Calculated properties

Q: What does LDA give for orthorhombic Al₅Sb₃Se₃ in Pmm2?
A: The m_e* is 0.20 m_0.

Task: estimate the r2SCAN+D3(BJ)-ATM result for monoclinic HfZrS₃Se in Cm (remark: doubtful).
Answer: m_e* 0.65 m_0

Task: estimate the r2SCAN-L result for BaCaLi2P2 in P-3m1.
Answer: m_e* 0.52 m_0

Task: estimate the MS0 result for monoclinic Ca₂YAgSe₄ in P2/m.
Answer: m_e* 0.48 m_0

Q: What does AK13 give for tetragonal CsZnTlF₄ in I4mm?
A: The m_e* is 0.90 m_0.

Task: estimate the vdW-DF2 result for tetragonal TlHSe in I4mm.
Answer: m_e* 0.66 m_0

Task: estimate the r2SCAN result for MgHgZn2Te4 in I-4.
Answer: m_e* 0.11 m_0

Q: What does r2SCAN give for cubic Rb₂Pt in Fm3̄m?
A: The m_e* is 0.63 m_0.

Q: What does r2SCAN+D3(BJ)-ATM give for monoclinic Mg₂ZrS₄ in C2/m (remark: doubtful)?
A: The m_e* is 0.78 m_0.

Task: estimate the r2SCAN+rVV10 result for tetragonal LuInV₂O₈ in I4̄m2.
Answer: m_e* 2.18 m_0

Q: What does optB88-vdW give for rhombohedral Hf₃Si₃N₈ in R3̄m?
A: The m_e* is 0.49 m_0.

Q: What does r2SCAN give for orthorhombic Cs₂Rb₂AuBr₃ in Cmmm (remark: doubtful)?
A: The m_e* is 1.01 m_0.

Q: What does LDA give for monoclinic Ga₃AlAsSb₂P in Pm (remark: doubtful)?
A: The m_e* is 0.15 m_0.

Task: estimate the r2SCAN result for rhombohedral InGa₂AlSb₄ in R3m (remark: doubtful: the gap is so narrow that the bands may be inverted).
Answer: m_e* 0.03 m_0

Task: estimate the PBEsol result for KTaN2 in I-42d.
Answer: m_e* 0.58 m_0

Task: estimate the PBEsol result for rhombohedral RbNaPtH₂ in R3m.
Answer: m_e* 0.52 m_0

Task: estimate the PBEsol result for CsRbSn2Br6 in R32.
Answer: m_e* 0.23 m_0

Task: estimate the PBEsol result for tetragonal Na₂TlNbO₄ in I4̄2m.
Answer: m_e* 0.64 m_0

Q: What does r2SCAN give for trigonal Pb₂HgZn₃Te₆ in P3m1?
A: The m_e* is 0.61 m_0.

Task: estimate the LDA result for tetragonal CdZnSi₂Sb₄ in I4̄ (remark: doubtful).
Answer: m_e* 0.04 m_0

Q: What does r2SCAN+SOC give for orthorhombic Rb₂AuI in Cmcm?
A: The m_e* is 0.65 m_0.

Task: estimate the HSE06 result for triclinic KRbI₂BrCl in P1.
Answer: m_e* 0.85 m_0

Q: What does PBEsol give for monoclinic LiCd₂InTe₃Se in Cm?
A: The m_e* is 0.12 m_0.

Task: estimate the r2SCAN result for BaPbHfZrO6 in Cm.
Answer: m_e* 0.46 m_0